crystal, system, theory, remark, E(q) − [E(q+1) + E(q−1)]/2 (positive means charge state q is never stable) [eV]
amorphous InGaZnO4, "O vacancy (charge +1; the missing O was bonded to 2 Ga and 1 Zn; nearest metals Ga at 1.1 Å, Zn at 2.1 Å, Ga at 2.8 Å, Ga at 3.0 Å and Ga at 3.2 Å)", HSE06 hybrid DFT, not checked against measurements; a learned potential made the glass, 1.09
amorphous In-Ga oxide (In:Ga = 1:5), "O vacancy (charge +1; the missing O was bonded to 1 In and 2 Ga; nearest metals Ga at 1.8 Å, Ga at 2.0 Å, In at 2.1 Å, Ga at 3.6 Å and Ga at 3.6 Å)", HSE06 hybrid DFT, not checked against measurements; a learned potential made the glass, 0.34
non-crystalline In–Ga–Zn oxide with [In]:[Ga]:[Zn] = 2:1:2, "O vacancy (charge +1; the missing O was bonded to 1 In and 2 Ga; nearest metals Ga at 1.7 Å, Ga at 1.9 Å, In at 2.6 Å, Ga at 3.1 Å and Zn at 3.4 Å)", HSE06 hybrid DFT, not checked against measurements; a learned potential made the glass, 0.78
non-crystalline In–Ga–Zn oxide with [In]:[Ga]:[Zn] = 1:2:1, "O vacancy (charge +1; the missing O was bonded to 2 In and 1 Ga; nearest metals Ga at 1.9 Å, In at 2.2 Å, In at 2.3 Å, Zn at 2.9 Å and In at 3.7 Å)", HSE06 hybrid DFT, not checked against measurements; a learned potential made the glass, 0.17
amorphous In-Ga-Zn oxide (In:Ga:Zn = 1:3:6), "O vacancy holding two H (charge +1; as two H on metals; the missing O was bonded to 4 Zn; nearest metals Zn at 1.8 Å, Zn at 2.1 Å, Zn at 2.5 Å, Zn at 2.8 Å and Ga at 3.4 Å)", HSE06 hybrid DFT, not checked against measurements; a learned potential made the glass; the structure isn't a minimum in HSE06, 2.48
amorphous gallium zinc oxide with an atomic Ga:Zn ratio of 1:5, "O vacancy (charge +1; the missing O was bonded to 4 Zn; nearest metals Zn at 1.7 Å, Zn at 1.9 Å, Zn at 2.1 Å, Zn at 2.5 Å and Zn at 3.4 Å)", HSE06 hybrid DFT, not checked against measurements; a learned potential made the glass, 0.37
amorphous gallium zinc oxide with an atomic Ga:Zn ratio of 2:1, "O vacancy (charge +1; the missing O was bonded to 2 Ga and 1 Zn; nearest metals Zn at 1.6 Å, Ga at 1.7 Å, Ga at 3.1 Å, Ga at 3.3 Å and Ga at 3.3 Å)", HSE06 hybrid DFT, not checked against measurements; a learned potential made the glass, 0.74
amorphous gallium zinc oxide with an atomic Ga:Zn ratio of 1:1, "O vacancy (charge +1; the missing O was bonded to 2 Ga and 2 Zn; nearest metals Ga at 1.8 Å, Ga at 1.8 Å, Zn at 2.3 Å, Zn at 2.4 Å and Zn at 3.5 Å)", HSE06 hybrid DFT, not checked against measurements; a learned potential made the glass, 0.67
amorphous In-Ga-Zn oxide (In:Ga:Zn = 5:1:6), "O vacancy (charge +1; the missing O was bonded to 2 In and 1 Ga; nearest metals Ga at 1.6 Å, In at 2.0 Å, Zn at 3.2 Å, Zn at 3.3 Å and In at 3.3 Å)", HSE06 hybrid DFT, not checked against measurements; a learned potential made the glass, 0.26
non-crystalline In–Ga–Zn oxide with [In]:[Ga]:[Zn] = 5:1:3, "O vacancy (charge +1; the missing O was bonded to 1 In, 1 Ga and 1 Zn; nearest metals Ga at 1.6 Å, Zn at 1.7 Å, In at 2.3 Å, Zn at 3.4 Å and In at 3.5 Å)", HSE06 hybrid DFT, not checked against measurements; a learned potential made the glass; it may ionize in a larger cell, 0.73
non-crystalline In–Ga–Zn oxide with [In]:[Ga]:[Zn] = 1:1:4, "O vacancy (charge +1; the missing O was bonded to 1 Ga and 2 Zn; nearest metals Zn at 1.8 Å, Ga at 1.9 Å, Zn at 2.3 Å, Zn at 3.5 Å and Zn at 3.6 Å)", HSE06 hybrid DFT, not checked against measurements; a learned potential made the glass, 1.07
amorphous gallium zinc oxide with an atomic Ga:Zn ratio of 5:1, "O vacancy (charge +1; the missing O was bonded to 3 Ga; nearest metals Ga at 1.7 Å, Ga at 1.8 Å, Ga at 2.3 Å, Ga at 3.4 Å and Ga at 3.4 Å)", HSE06 hybrid DFT, not checked against measurements; a learned potential made the glass, 0.75
non-crystalline In–Ga–Zn oxide with [In]:[Ga]:[Zn] = 4:2:3, "O vacancy (charge +1; the missing O was bonded to 2 In and 1 Ga; nearest metals Ga at 1.7 Å, In at 2.0 Å, In at 2.1 Å, In at 3.1 Å and Ga at 3.2 Å)", HSE06 hybrid DFT, not checked against measurements; a learned potential made the glass, 1.27
non-crystalline In–Ga–Zn oxide with [In]:[Ga]:[Zn] = 2:3:1, "O vacancy (charge +1; the missing O was bonded to 3 In; nearest metals In at 2.0 Å, In at 2.1 Å, In at 2.5 Å, Zn at 3.4 Å and Ga at 3.5 Å)", HSE06 hybrid DFT, not checked against measurements; a learned potential made the glass, 0.77
amorphous Ga2O3, "O vacancy holding one H (charge 0; as H on metal; the missing O was bonded to 3 Ga; nearest metals Ga at 1.9 Å, Ga at 2.0 Å, Ga at 3.0 Å, Ga at 3.0 Å and Ga at 3.0 Å)", HSE06 hybrid DFT, not checked against measurements; a learned potential made the glass, 0.89
amorphous indium gallium oxide with an atomic In:Ga ratio of 1:1, "O vacancy holding one H (charge 0; as H on metal; the missing O was bonded to 3 In and 1 Ga; nearest metals In at 1.6 Å, Ga at 2.2 Å, In at 2.3 Å, In at 3.3 Å and Ga at 3.6 Å)", HSE06 hybrid DFT, not checked against measurements; a learned potential made the glass, 0.79